r²SCAN+rVV10 predicts that a free-standing Hf0.5Zr0.5O2 slab (parent phase: polar orthorhombic Pca21, orientation: (101), cation layers: 8) (P ∥ c, alt. Hf/Zr planes, O swapped for 2 F on both sides, 3× per side per 37 Å²) (remark: not checked against measurements) has a CN_eff (cation layer 7 from the polarization's positive face) of 6.3 and a CN_eff (cation layer 8 from the polarization's positive face) of 6.2.
PBE0-D3(BJ)/SMD//B3LYP-D4 with no outer waters and a literature proton hydration energy gives the aqueous deprotonation with ligand loss [Cu(C6H5O2)(H2O)3]⁺ → [Cu(C6H4O2)(H2O)2] + H2O + H⁺ (ligand, in any protonation state: catecholate) (remark: the same calculation in ωB97M-V/SMD missed its lab check; the method's mean absolute error on like measurements is 4.1 log units; a ligand is largely a radical, so the oxidation state is only formal) an acid ionization constant (pK_a) at 25 °C of 6.4.
scalar-relativistic MP2 predicts that an isolated neutral Cr–Sr atom pair (b = 0 trajectory on the lowest electronic state found, as a function of relative translational energy) (remark: not checked against measurements) has a distance of closest approach at 1 eV of 2.394 Å, a distance of closest approach at 3 eV of 2.060 Å, a distance of closest approach at 100 eV of 1.036 Å, a distance of closest approach at 300 eV of 0.806 Å, a distance of closest approach at 1000 eV of 0.574 Å and a distance of closest approach at 3000 eV of 0.3959 Å.
r²SCAN ΔSCF on HSE06 geometries gives a Si atom (bonded to 1 F at 1.58 Å and 3 O at 1.60 to 1.62 Å; bonded to the added F; 3.8 Å into the amorphous SiO2 from the interface) at an O dangling bond (backed by one Si) with F in place of the O (charge 0; 5.4 Å into the amorphous SiO2 from the interface) in a stack of SiO2 on Si(001) (model 3) (remark: atoms' shifts narrowly missed their lab check; one small model of the interface; the frozen core made Si's shifts 12% too large in test molecules; includes this model's interface dipole) a silicon 2p core-electron binding energy relative to its average inside the Si with the defect absent of 4.52 eV.